Benchmark for NbReSi (Ima2)

Band gap
- calculated, r2SCAN: 0.00 eV
- lab: 0 eV (FeTiSi type (oI36), a metal, no gap)